{"formula": "BiSbSTe2", "sg": "R3m", "case": "sheet, 2 layers", "xc": "PBE+D3(BJ)", "mean distance to the nearest neighbour [Å]": 2.924, "height between the outermost atoms [Å]": 16.97, "mean spacing of the layers [Å]": 9.748}
{"formula": "rutile vanadium dioxide", "xc": "LDA", "density of states within about 0.2 eV of the Fermi level [states/eV per atom]": 0.777}
{"formula": "L12 CuPd3", "xc": "PET-OMat-S (machine-learned potential)", "bulk modulus [GPa]": 164}
{"formula": "FeB-type hafnium monosilicide", "sg": "Pnma, orthorhombic", "xc": "PW91", "calculated band gap [eV]": 0.00}
{"formula": "tetragonal WSi2", "sg": "I4/mmm", "case": "neutral Si-on-W antisite, under -3.6% of biaxial strain in the (001) plane, 27-atom cell", "xc": "RPBE", "density of states within about 0.4 eV of the Fermi level [states/eV per atom]": 0.258}
{"formula": "B31 manganese phosphide", "case": "(001) slab, 11.7 Å thick", "xc": "MS2", "work function [eV]": 4.97}
{"formula": "lithium hydroxide", "sg": "P4/nmm, tetragonal", "xc": "PBEsol+D3(BJ)", "calculated band gap [eV]": 4.33}
{"formula": "YScGeSiO7", "sg": "P1", "xc": "GGA-PBEsol", "remark": "doubtful: it includes the strain energy of another functional's geometry", "energy of mixing from Y2GeSiO7 and Sc2GeSiO7 in the Cm structure [meV/atom]": -3.484}